Calculated properties

crystal; case; method; remark; result
bare amorphous InGaZnO4; recoil ejection of O from the surface, kick along the outward normal to the O atom, which has 1 O-Zn and 2 O-Ga bonds to the surface and lies 0.90 Å below the highest atom, 1.16 nm² cell at 0 K; r²SCAN molecular dynamics; "not checked against measurements; a learned potential made the glass"; "estimated outward kinetic energy Ek retained by the oxygen atom after ejection by a recoil of 8.014 eV 0.23 eV; estimated outward kinetic energy Ek retained by the oxygen atom after ejection by a recoil of 10.58 eV 2.96 eV"
initially clean Ru(101̄0) with 1.1 O atoms added per nm²; recoil ejection of O from the surface, O knocked outward at 0° to the surface normal, no atom higher, 3 O-Ru bonds to the substrate, 0.92 nm² supercell at 0 K; r²SCAN molecular dynamics; "not checked against measurements; r2SCAN probably overstates the slab's magnetism"; "estimated outward kinetic energy Ek retained by the oxygen atom after ejection by a recoil of 6.261 eV 0.09 eV; estimated outward kinetic energy Ek retained by the oxygen atom after ejection by a recoil of 8.262 eV 2.33 eV"